| crystal | space group | system | theory | remark | IP [eV] |
|---|---|---|---|---|---|
| MgHgZn$_2$Se$_4$ | I$\bar{4}$2m | (110) slab, terminated by Zn$_2$Se$_2$ over MgHgSe$_2$, from the bulk band edges | DFT-HSE06 | - | 6.4 |
| Cs$_2$PtH$_6$ | Fm$\bar{3}$m | (110) slab, terminated by 2 H over Cs$_2$PtH$_2$, from the bulk band edges | DFT-HSE06 | - | 6.2 |
| Bi2Al4O9 | Pbam | (021) surface, ending in O over AlO, from the bulk band edges | DFT-r2SCAN | - | 6.5 |
| CaP$_4$ | P2$_1$/c | (10$\bar{2}$) slab, terminated by P over P and Ca, from the bulk band edges | DFT-HSE06 | - | 4.5 |
| MnC₂O₄·2H₂O | C2/c | (201̄) surface plane, top layer 2 H, then O and MnC₂O₄, from the bulk band edges | r2SCAN+U+rVV10 | - | 4.6 |
| CuGaTeS | Cc | (110) surface, ending in Te over Ga, from the bulk band edges | DFT-HSE06 | - | 5.4 |
| CsNdO$_2$ | P6$_3$/mmc | (0001) slab, terminated by half a layer of Cs over O, from the bulk band edges | DFT-HSE06 | 4f levels left out | 2.8 |
| Sr$_4$HfO$_6$ | R$\bar{3}$c | (02$\bar{2}$1) slab, terminated by O (out of Sr$_2$O$_2$) over O and Sr, from the bulk band edges | DFT-r2SCAN | - | 4.4 |
| Ba$_2$YMoO$_6$ | P$\bar{1}$ | (001) slab, terminated by YMoO$_4$ over O, from the bulk band edges | r2SCAN+U | - | 4.0 |
| Re₃S₄Br | P2₁/c | (001) facet, top layer Br, then S, ReS₂ and 2 Re, from the bulk band edges | DFT-HSE06 | - | 7.2 |
| CuAlSeS | Cc | (11$\bar{1}$) slab, terminated by Se over Al, Se and Al, from the bulk band edges | DFT-HSE06 | - | 6.2 |
| PtVO$_4$ | I4$_1$md | (100) slab, terminated by O over PtVO$_2$, from the bulk band edges | DFT-HSE06 | - | 7.0 |
| C$_{14}$H$_{14}$MnN$_{10}$ | P2$_1$/c | (100) slab, terminated by N over N, N (out of HN) and Mn, from the bulk band edges | r2SCAN+rVV10 | - | 6.1 |
| Mg4CdS5 | I-4m2 | (1110) surface, ending in Mg4CdS5 over Mg4CdS5, from the bulk band edges | DFT-r2SCAN | - | 6.6 |
| Mn(SeO$_3$)$_2$ (manganese(IV) selenite) | P2$_1$/c | (001) slab, terminated by O over Se, from the bulk band edges | DFT-HSE06 | - | 9.0 |
| C10H8CoN8O2 | P-1 | (100) surface, ending in half a plane of O2H2 over half a plane of H, CNH2 (out of C2N2H2), half a plane of C, H, CN (out of C2N2H2), half a plane of H, H, half a plane of O2H2 and N, from the bulk band edges | r2SCAN+rVV10 | - | 5.2 |